{"compound": "Y8As3Te4S", "space_group": "R-3m", "system": "Cl substituting for Te (site 2 of 2), 12.5% Cl", "method": "DFT-PBEsol", "D(E) averaged from about 0.4 eV below to about 0.4 eV above E_F [states/eV per atom]": 0.389}
{"compound": "Ti2Ru", "space_group": "P4/mmm, no. 123", "system": "Ag_Ru defect, substitution level 1/8", "method": "DFT-PBEsol", "D(E) averaged from about 0.4 eV below to about 0.4 eV above E_F [states/eV per atom]": 0.899}
{"compound": "Ba2Se3", "space_group": "Cmc2_1, no. 36", "method": "MACE-MPA-0 (machine-learned potential)", "mean atomic volume [Å^3/atom]": 34.0}
{"compound": "Ti5TaIn4(101) surface", "space_group": "P4/mmm, no. 123", "system": "film thickness 11.7 Å", "method": "DFT-HSE06", "calculated energy gap [eV]": 0.00}
{"compound": "AuCoF6", "system": "neutral Au vacancy in a sheet, 32-atom cell, from the pure elements", "method": "DFT-r2SCAN", "remark": "doubtful", "defect formation enthalpy ΔH_f [eV]": 3.76}
{"compound": "Mn3Fe3Co2Ni2", "space_group": "P4mm, no. 99", "method": "DFT-PBEsol", "remark": "doubtful", "length of lattice vector a [Å]": 2.431, "c lattice constant [Å]": 17.56}
{"compound": "Cs2UO4", "space_group": "I4/mmm", "system": "(100) surface, 6.6 Å film", "method": "HSEsol", "calculated direct band gap [eV]": 2.620}
{"compound": "Fe3Pt2Pd2Ni3", "space_group": "P4mm", "system": "Ag substituting for Pt (next to 8 Ni and 4 Pt), 25% Ag", "method": "MS0", "D(E) averaged from about 0.4 eV below to about 0.4 eV above E_F [states/eV per atom]": 0.670, "spin polarization near E_F [%]": -51.41, "total spin moment per cell [μB]": 25.53, "largest local spin magnetic moment μ_spin [μB]": 3.159}
{"compound": "Sc4GaN3", "space_group": "P6_3/mmc, no. 194", "system": "S_N defect (site 1 of 2), S doping level: 16.7%", "method": "DFT-r2SCAN", "length of lattice vector a [Å]": 3.249, "c lattice constant [Å]": 25.01, "mean dopant-site bond length (CN = 6) [Å]": 2.574, "volume change per atom [%]": 5.598}
{"compound": "AgCu4Al2(100) surface", "space_group": "I4/mmm, no. 139", "system": "film thickness 7.5 Å", "method": "DFT-HSE06", "D(E) averaged from about 0.2 eV below to about 0.2 eV above E_F [states/eV per atom]": 0.302}
{"compound": "pyrite-type SnN2", "method": "MACE-MPA-0 (machine-learned potential)", "E_f [eV atom⁻¹]": 0.45}
{"compound": "Ca2LaTaN4", "space_group": "Pmn2_1, no. 31", "system": "v_Ta^{0} defect, 32-atom supercell", "method": "ωB97X", "calculated widest gap in the density of states around E_F [eV]": 5.682, "calculated occupied-unoccupied gap [eV]": 5.682, "total spin moment per cell [μB]": 5, "largest local spin magnetic moment μ_spin [μB]": 0.736}
{"compound": "Ir2Co", "system": "(110) surface slab, approx. thickness: 9 Å, orientation: {100} (parent cubic basis), substitution: Rh for outermost Co", "method": "DFT-HSE06", "net spin moment [μ_B/atom]": 0.30}
{"compound": "epsilon-InSe", "space_group": "P-6m2", "system": "Sr substituting for In (site 2 of 2), 1 in 16", "method": "rVV10", "remark": "doubtful: the moment doesn't fit the electron count, so bands are partly filled on this k-mesh", "total spin moment per cell [μB]": 0.889, "largest local spin magnetic moment μ_spin [μB]": 0.128}
{"compound": "Y2Sc2AlN5(100) surface", "space_group": "C2/m, no. 12", "system": "film thickness 9.4 Å", "method": "DFT-r2SCAN", "work function φ [eV]": 2.84}
{"compound": "Ba3CaRu2O9", "space_group": "P63/mmc", "method": "r2SCANh", "remark": "not the ground state", "calculated widest gap in the density of states around E_F [eV]": 1.496, "calculated occupied-unoccupied gap [eV]": 1.496, "largest local spin magnetic moment μ_spin [μB]": 1.354}
{"compound": "Na2CdBr2Cl2", "space_group": "Cmmm, no. 65", "method": "vdW-DF-C09", "polycrystalline transverse sound velocity [km/s]": 1.810, "θ_D from elastic constants [K]": 202.2}
{"compound": "NbNiGe", "space_group": "Pnma", "system": "(100) surface, 9.4 Å film", "method": "DFT-PBEsol", "D(E) averaged from about 0.2 eV below to about 0.2 eV above E_F [states/eV per atom]": 0.925}
{"compound": "Sc2PdCu2(100) surface", "space_group": "P4/mbm, no. 127", "system": "film thickness 13.7 Å", "method": "BEEF-vdW", "D(E) averaged from about 0.2 eV below to about 0.2 eV above E_F [states/eV per atom]": 0.797}
{"compound": "La3Cu4Zn7", "space_group": "C2/m, no. 12", "system": "v_La^{0} defect (site 1 of 2), 28-atom supercell", "method": "r2SCAN+SOC", "D(E) averaged from about 0.4 eV below to about 0.4 eV above E_F [states/eV per atom]": 0.505}
{"compound": "TaNiSi", "space_group": "Pnma, no. 62", "method": "DFT-r2SCAN", "D(E) averaged from about 0.4 eV below to about 0.4 eV above E_F [states/eV per atom]": 0.541}
{"compound": "Ti2InGa", "space_group": "P4/mmm", "system": "Hf substituting for Ti, 1 in 16", "method": "r2SCAN+SOC", "substitution energy [eV]": 0.14}
{"compound": "SrRuFeGe2", "space_group": "I-4m2, no. 119", "method": "DFT-r2SCAN", "net spin moment [μ_B/atom]": 0.48}
{"compound": "Pd2InSb", "space_group": "P21/c", "method": "DFT-PBEsol", "E_f [eV atom⁻¹]": -0.50}
{"compound": "TaNbPd(100) surface", "space_group": "P4/nmm, no. 129", "system": "film thickness 6.5 Å", "method": "DFT-HSE06", "D(E) averaged from about 0.2 eV below to about 0.2 eV above E_F [states/eV per atom]": 0.754}
{"compound": "Sb2S2Te", "space_group": "R-3m, no. 166", "method": "PBEsol+D3", "remark": "doubtful: it relaxed to a cell whose proportions differ from the given one's by over 8%", "hole effective mass (harmonic mean over directions) [m0]": 0.104, "Hill shear modulus [GPa]": 31.40, "modulus of elasticity (Hill average) [GPa]": 78.66, "C11 [GPa]": 99.48, "C12 [GPa]": 32.46}
{"compound": "MgAg2Zn", "space_group": "Fm-3m", "system": "(110) surface, 9.0 Å film", "method": "DFT-HSE06", "work function φ [eV]": 4.29}
{"compound": "Sc2AlB3N6", "space_group": "P31m, no. 157", "method": "DFT-PBEsol", "calculated density [g cm⁻³]": 3.442, "average distance from each atom to its closest neighbor [Å]": 1.670, "length of lattice vector a [Å]": 5.181, "c lattice constant [Å]": 4.843, "Al–neighbour distance averaged over the 4 closest atoms [Å]": 1.831, "Sc–neighbour distance averaged over the 4 closest atoms [Å]": 2.004}
{"compound": "Pb3SnS4", "space_group": "Amm2", "system": "neutral S-on-Pb antisite (site 1 of 2), 24-atom cell", "method": "r2SCAN+rVV10", "total spin moment per cell [μB]": 1.998, "largest local spin magnetic moment μ_spin [μB]": 0.623}
{"compound": "Pt5PdZn4(110) surface", "space_group": "P4/mmm, no. 123", "system": "film thickness 7.9 Å", "method": "HISS", "D(E) averaged from about 0.2 eV below to about 0.2 eV above E_F [states/eV per atom]": 0.225}
{"compound": "PdNi3In6", "space_group": "P3m1, no. 156", "system": "C_i^{0} defect, 30-atom supercell", "method": "r2SCAN+rVV10+SOC", "D(E) averaged from about 0.4 eV below to about 0.4 eV above E_F [states/eV per atom]": 0.307}
{"compound": "VRu", "system": "(110) film, about 13 Å thick, with Pt for the outermost Ru", "method": "DFT-PBEsol", "average distance from each atom to its closest neighbor [Å]": 2.546, "out-of-plane distance between the outermost atoms [Å]": 11.33, "first-neighbor distance from a substitutional site to the film's host atoms [Å]": 2.646}